HfGeO4 (Pmn21) was studied in vdW-DF2 (remark: doubtful: it includes the strain energy of another functional's geometry), where its ΔH<sub>f</sub> equals -2.61 eV per atom.

Within LDA, orthorhombic Al<sub>2</sub>CuRu (Cmmm) is found to have a ΔH<sub>f</sub> of -0.25 eV per atom.

Within rVV10, ReMoSSe3 (P3m1) is found to have a ΔH<sub>f</sub> of -0.39 eV per atom.

ZrTiN2 (C2/m) was studied in PET-OMat-S (machine-learned potential), where its ΔH<sub>f</sub> equals -1.75 eV per atom.

Within LDA, trigonal Zn<sub>2</sub>Cd<sub>3</sub>CuO<sub>6</sub> (P3m1) (remark: doubtful: it includes the strain energy of another functional's geometry) is found to have a ΔH<sub>f</sub> of -1.09 eV per atom.

tetragonal ZnPdFe<sub>2</sub> (P4/mmm) was studied in SevenNet-0 (machine-learned potential) (remark: not the ground state), where its ΔH<sub>f</sub> equals 0.03 eV per atom.

Mn2FePt3 (Pmmm) was studied in PBE (remark: not the ground state; doubtful: it includes the strain energy of another functional's geometry), where its ΔH<sub>f</sub> equals -0.23 eV per atom.

Within MACE-MPA-0 (machine-learned potential), tetragonal ordered Mg<sub>0.5</sub>Hg<sub>0.5</sub>S<sub>0.25</sub>Se<sub>0.25</sub>Te<sub>0.5</sub> (P4mm) (remark: doubtful: it includes the strain energy of another functional's geometry) is found to have a ΔH<sub>f</sub> of -0.48 eV per atom.